SnGa4Sb2Se(001) in I-42m, terminated by a half layer of Sb, with 2 Ga beneath, from the bulk band edges by HSE06 => electron affinity 4.2 eV
Rb2SrThS4 in P2/m, Th on Sr's site by r2SCAN+rVV10 with HSE06 band edges (remark: further charges may be stable) => (2+/+) thermodynamic transition level above the valence band edge 2.55 eV, (2+/+) thermodynamic transition level below the conduction band edge 0.65 eV